Computed values

optB86b-vdW on r2SCAN geometries gives In diffusing by the vacancy mechanism in NbAl3 (niobium trialuminide) [I4/mmm, #139] (on Al's site, paired with a vacancy of Al) (remark: not checked against measurements) a solute–vacancy binding enthalpy at 0 K (positive when the pair is bound) of 0.14 eV.
DFT (r2SCAN) gives a Ga atom (bonded to 5 O; 3.32 Å from the defect) at an O vacancy with one H 2.5 Å away (charge -1; as H on metal; the missing O was bonded to 3 Ga; the metals nearest to the vacant site are Ga at 1.1 Å, Ga at 1.6 Å, Ga at 2.5 Å, Ga at 3.1 Å and Ga at 3.4 Å) in amorphous Ga2O3 (remark: not checked against measurements; a learned potential made the glass; metals trap two of the electrons; without the cell's charged background, about 0.2 eV higher per unit of positive charge; with the core hole its sign may differ) a Ga 1s binding energy shift without final-state effects, relative to the Ga average in the defect-free film of 0.14 eV and an initial-state chemical shift of the Ga 1s XPS binding energy from the same atom's defect-free value of 0.17 eV.
r2SCAN+rVV10 predicts that ZrCl4 on an initially clean (110) surface of IrO2 (coverage 0.83 per nm², reacted: split into ZrCl3 (on Ir and O) and Cl (on Ir), 1 Zr-Cl bond opened) (remark: this method missed its lab check; the thin slab distorts; other products may be lower) has an adsorption energy with surface reaction, referenced to the gas-phase molecule (exothermic negative) of -5.98 eV.
r2SCAN+rVV10 gives a shorted metal-ferroelectric-metal structure of Pca2_1 HfO2(001) with O-terminated RuO2(100) as top and bottom electrodes (8 cation planes thick, rutile RuO2 strained to fit the film, abrupt single-domain model, polarization counted from cubic fluorite, polarized from bottom to top, with one O moved from the film's outermost layer into the electrode at the bottom interface, one per 79 Å², neutral cell) (remark: not checked against measurements; an electrode reconstructed) a defect-induced change in total Bader electron population of the bottom electrode's host atoms of 0.00, a Bader electron transfer ΔN (defect → top-electrode atoms) of 0.08, a Bader charge, displaced O atom of -0.66 e and a depth of the relocated O measured from the electrode's first metal plane into the electrode of 1.99 Å.
hybrid DFT (HSE06) gives an As-on-Si substitution adjacent to a Sc-on-Si substitution (As_Si–Sc_Si) in 4H-silicon carbide [P63mc, #186] (4H polytype, charge +1, spin 1/2, on the hexagonal site of Si and the quasi-cubic site of Si, about Cs symmetry, nucleus: Si with 4 C at 1.87 to 1.89 Å, 4.5 Å from the atom with the most spin, mean of 2 alike) (remark: the isotropic part lacks core polarization) a weakest principal silicon-29 hyperfine coupling of -3.69 MHz, a ²⁹Si principal hyperfine coupling constant (intermediate in magnitude) of -4.08 MHz and a ²⁹Si principal hyperfine coupling constant of largest magnitude of -11.6 MHz.
RPBE//rev-vdW-DF2 gives RuH2(PF3)4 adsorbed on NH-precovered Ru(0001) with 5.7 NH per nm² (1.59 nm² cell) (remark: the same calculation in rev-vdW-DF2 missed its lab check on clean surfaces; an adsorbed state may be short-lived; only a state on top of the layer, and a chemisorbed one may have been missed; it may split as it lands) an adsorption energy E_ads (negative = bound) of 0.33 eV.
hybrid DFT (HSE06) predicts that B on Mg's site next to Ga on Mg's site in MgO [Fm-3m] (charge +1, spin 1/2, about Cs symmetry, nucleus: O with 5 Mg at 1.97 to 2.05 Å, 2.76 Å from the atom with the most spin) (remark: this charge is never the stable one) has an a_iso(¹⁷O) of -41.2 MHz, an A_dip(¹⁷O) (A∥ = A_iso + 2A_dip) of -4.55 MHz, a quadrupolar coupling constant χ of oxygen-17 of 1.58 MHz, a ηQ of 0.16, a spin-up minus spin-down electron count in the atom's Voronoi cell of 0.041 electrons and a s-orbital spin population in the atom's PAW sphere of 0.005 electrons.
LAK on r2SCAN geometries predicts that an O atom (bonded to 3 Ga; to 4 Ga without the defect; 2.82 Å from the defect) at an O vacancy holding one H (charge -1; as H on metal; the missing O was bonded to 3 Ga and 1 Zn; nearest metals Ga at 1.6 Å, Ga at 1.7 Å, Ga at 2.3 Å, Zn at 2.6 Å and Ga at 3.4 Å) in amorphous Ga-Zn oxide (Ga:Zn = 5:1) (remark: such values missed their lab check; a learned potential made the glass; metals trap two of the electrons) has an oxygen-17 quadrupolar coupling C_Q of -3.48 MHz.
ωB97M-V/C-PCM//B3LYP-D4 gives Sn-O bond breaking by HF2⁻(aq) in SnO2 modeled as a Sn(OH)3-OSn(OH)3 cluster (3 further explicit waters, etchant at 1 mol/L, a path on which the metal first binds the new group) (remark: this method missed its lab check; includes the metal's uptake of water; the metal may hold too few waters; forms with a further bridge, which can be much lower, were left out) a ΔGPC relative to isolated reactants (T = 25 °C) of -150.2 kJ/mol.
r2SCAN+rVV10 gives a surface O atom (bonded to Hf, and to Hf of the adsorbate; level with the adsorbate-free surface's top heavy atom) beside the adsorbed product of the step O-Hf(C5H5)(NMe2)2* + H2O → O-Hf(C5H5)(NMe2)(OH)* + HNMe2 (earlier: HfCp(NMe2)3 binds at O-H and loses NMe2 as HNMe2) on amorphous HfO2 surface at a coverage of 6.7 OH per nm² (coverage 0.84 per nm²) (remark: one small patch, and a learned potential made the glass; the product may have lower forms) a d(O–Hf) of 1.98 Å and a surface–adsorbate O–Hf bond length of 1.93 Å.
DFT (r2SCAN) predicts that the polar Pca2₁ phase of Hf0.75Zr0.25O2 with 6.25 cat.% Si (stress-free, one quasi-random Hf23Zr7Si2O64 cell) (remark: not checked against measurements) has an average ion-clamped dielectric constant ε∞ of 4.68.
LC-ωPBE-D3(BJ)/SMD//B3LYP-D4 gives the aqueous oxidation of the Si-Ge bond of Si(OH)-Ge at a corner of a ten-atom cage cut from silicon and capped with H, as on a (111) face, with Si elsewhere (a cluster model of SiGe) by H2O2 (3 further explicit waters, etchant at 1 mol/L, multistep oxidation) (remark: this method missed its lab check; ωB97M-V's barriers for Ge and SiGe are far above those from measured etch rates) a Gibbs free energy barrier at 25 °C (largest rise from the reactants or any preceding minimum) of 114.7 kJ/mol and a log10 of the reaction rate per bond in 1/s from the Eyring equation at 25 °C with 1 M etchant of -7.3.